First-principles data

| Compound | Symmetry | System | Theory | Remark | Defect formation energy [eV] |
|---|---|---|---|---|---|
| Co4PdSe8 | I-4m2 | neutral Co vacancy, 26-atom cell, from the pure elements | r2SCAN+rVV10 | doubtful: it includes the strain energy of another functional's geometry | 2.24 |
| Ge2Si3C2 | Cm | neutral C-on-Ge antisite (site 1 of 4), 42-atom cell, from the pure elements | rMS-RPBEl | doubtful: it includes the strain energy of another functional's geometry | -1.51 |
| CuIn2Nb | P4/mmm | Cu_In^×, relative to the pure elements, supercell of 32 atoms | PET-MAD-S 1.6 (machine-learned potential) | - | 0.53 |
| PtS10Sn4 | P-3m1 | Vac_Sn^× (site 2 of 2), relative to the pure elements, supercell of 45 atoms | vdW-DF2 | doubtful: it includes the strain energy of another functional's geometry | 2.28 |
| ordered LaTa0.5Nb0.5O4 | C2 | Vac_O^× (site 2 of 4), relative to the pure elements, supercell of 24 atoms | MS0 | doubtful: it includes the strain energy of another functional's geometry | 6.02 |
| vanadium(II) sulfide | P-6m2 | Va_V^×, in the sulfur-rich limit, using a cell of 36 atoms | PET-OMat-S (machine-learned potential) | - | -0.89 |
| Sc7AlN8 | P2/m | neutral Sc vacancy (site 2 of 5), 32-atom cell, from the pure elements | PET-OMat-S (machine-learned potential) | - | 9.35 |
| MgCu2In | P63/mmc | neutral Mg-on-In antisite, 32-atom cell, from the pure elements | DFT (PBEsol) | - | 0.17 |
| AlHf9In2 | P4/mmm | Al_In^×, relative to the pure elements, supercell of 24 atoms | PET-OMAD-S (machine-learned potential) | - | -0.23 |
| AlC2CsO6 | R-3 | Ar_i^×, relative to the pure elements, supercell of 40 atoms | hybrid DFT (HSE06) | - | 1.77 |
| Cl2PdSe6 | P21/c | Vac_Se^× (site 3 of 3), relative to the pure elements, supercell of 36 atoms | DFT (PBEsol) | doubtful: it includes the strain energy of another functional's geometry | 0.52 |
| CuPt9Zn2 | P4/mmm | Cu_Pt^× (site 1 of 4), relative to the pure elements, supercell of 48 atoms | optB88-vdW | doubtful: it includes the strain energy of another functional's geometry | 0.02 |
| FO3ScSr2 | P4/nmm | Vac_Sr^× (22-fold site), relative to the pure elements, supercell of 28 atoms | SevenNet-l3i5 (machine-learned potential) | - | 7.93 |
| KNaPdS2 | Cmc21 | Vac_Pd^×, relative to the pure elements, supercell of 50 atoms | r2SCAN+D3(BJ) | - | 3.16 |
| Br6Fr2InNa | Fm-3m | Vac_Fr^×, relative to the pure elements, supercell of 30 atoms | DFT (r2SCAN) | - | 5.55 |
| Nb2PtS8Ti | P3m1 | Pt_S^× (site 2 of 8), relative to the pure elements, supercell of 36 atoms | DFT (r2SCAN) | doubtful: it includes the strain energy of another functional's geometry | 2.18 |